Calculated properties

- rhombohedral Ga₄AlSb₅ in R3m, no. 160: PET-MAD-S 1.6 (machine-learned potential) enthalpy of formation -0.2 eV per atom
- cubic Al₄Sb₃N in P4̄3m, no. 215: MACE-MPA-0 (machine-learned potential) enthalpy of formation -0.2 eV per atom
- NaSrP in P-62m: DFT (PBEsol) (remark: doubtful: it includes the strain energy of another functional's geometry) enthalpy of formation -0.8 eV per atom
- CdTe: PET-OMAD-S+D3(BJ) (machine-learned potential) enthalpy of formation -0.3 eV per atom; vs experiment: formation enthalpy = -92.5 kJ/mol (single crystal, 298 K)
- monoclinic Al₂InNP₂ in Pm, no. 6: DFT (PBEsol) enthalpy of formation -0.4 eV per atom
- Hf4ZrN5 in I4/mmm: PET-OMat-S (machine-learned potential) enthalpy of formation -1.8 eV per atom
- hexagonal BaAlSi in P6̄m2, no. 187: r2SCAN meta-GGA enthalpy of formation -0.5 eV per atom
- rocksalt LiBr in Fm3̄m, no. 225: r2SCAN meta-GGA enthalpy of formation -1.8 eV per atom; vs experiment: formation enthalpy = -83.7 kcal/mol (single crystal, 298 K)
- orthorhombic WHfMo₂Se₈ in Pmm2, no. 25: MACE-MPA-0 (machine-learned potential) (remark: doubtful: it includes the strain energy of another functional's geometry) enthalpy of formation -0.7 eV per atom
- ferroelectric LiNbO3 in R3c: SevenNet-0 (machine-learned potential) enthalpy of formation -2.5 eV per atom; vs experiment: formation enthalpy = -1338 kJ/mol
- InAlN2 in R-3m: DFT (PBEsol) enthalpy of formation -0.6 eV per atom
- Ni2CuAg3 in Amm2: MACE-MPA-0 (machine-learned potential) enthalpy of formation 0.2 eV per atom
- CsTlF3 in Fm-3m: DFT (PBE) (remark: doubtful: it includes the strain energy of another functional's geometry) enthalpy of formation -2.2 eV per atom
- cubic Ca₆N₂SbAs in Fm3̄m, no. 225: DFT (PBEsol) enthalpy of formation -1.1 eV per atom
- In9Ga3Se6TeS5 in P31m: r²SCAN+D4 (remark: doubtful: it includes the strain energy of another functional's geometry) enthalpy of formation -0.7 eV per atom
- monoclinic HfZrTiMoSi₈ in P2, no. 3: AM05 enthalpy of formation -0.7 eV per atom
- hexagonal Tl₂VCS in P6̄m2, no. 187: PW91 (remark: doubtful: it includes the strain energy of another functional's geometry) enthalpy of formation 0.3 eV per atom
- Cd3HgSe2S2 in Pm: PET-MAD-S 1.6+D3(BJ) (machine-learned potential) enthalpy of formation -0.7 eV per atom
- Sb7AsS12 in Pm: PET-MAD-S 1.6+D3(BJ) (machine-learned potential) enthalpy of formation -0.4 eV per atom
- monoclinic CoCu in C2/m, no. 12: vdW-DF-cx (remark: doubtful: it includes the strain energy of another functional's geometry) enthalpy of formation 0.2 eV per atom
- monoclinic Bi₅SbTe₉ in Cm, no. 8: DFT-LDA (remark: doubtful: it includes the strain energy of another functional's geometry) enthalpy of formation -0.2 eV per atom
- MnCoGe2 in P6/mmm: DFT (PBEsol) enthalpy of formation -0.2 eV per atom
- monoclinic SnSiGe₈C₂ in Cm, no. 8: PET-OMat-S (machine-learned potential) enthalpy of formation 0.3 eV per atom
- thiospinel CuCr₂S₄: DFT (PBEsol) enthalpy of formation -0.7 eV per atom
- monoclinic RbNaTiO₃ in C2/c, no. 15: DFT (PBEsol) enthalpy of formation -2.5 eV per atom
- orthorhombic ZrTa₄C₅ in Immm, no. 71: PET-OMAD-S (machine-learned potential) enthalpy of formation -0.8 eV per atom
- beta-InSe: optB86b-vdW (remark: doubtful: it includes the strain energy of another functional's geometry) enthalpy of formation -0.5 eV per atom; vs experiment: InSe (phase not stated): formation enthalpy = -28.2 kcal/mol (298 K, combustion calorimetry)
- trigonal Ba₃SrTa₂O₉ in P3̄m1, no. 164: PW91 enthalpy of formation -3.1 eV per atom
- cubic CsRbTl₂Cl₆ in F4̄3m, no. 216: MS2 (remark: doubtful: it includes the strain energy of another functional's geometry) enthalpy of formation -1.4 eV per atom
- orthorhombic Fe₇Co₅Ni₂ in Cmmm, no. 65: DFT (PBEsol) (remark: doubtful: it includes the strain energy of another functional's geometry) enthalpy of formation 0.0 eV per atom
- SnGe2SiO8 in P-1: MACE-MPA-0 (machine-learned potential) enthalpy of formation -2.0 eV per atom
- monoclinic HfSn₃O₈ in P2/m, no. 10: MACE-MPA-0 (machine-learned potential) enthalpy of formation -2.3 eV per atom